Zr4NbC3N2 (R-3m) | DFT-PBEsol | theoretical band gap: 0.0 eV